DFT results

With PBEsol + defect scattering theory, we obtain for off-center N_Al in Ni2Al3 [P-3m1] (the 1a Al site) (remark: not checked against measurements) a residual resistivity in the dilute limit (averaged over directions) of 34.6 μΩ cm per at.%. Calculations on splitting of Co(PF3)4* into Co(PF3)3* + PF3* on the mixed cobalt/silicon-terminated CoSi(100) surface with RPBE//rev-vdW-DF2 (remark: this method puts whole depositions too far uphill) yield a reaction energy (each species adsorbed separately) of -1.92 eV.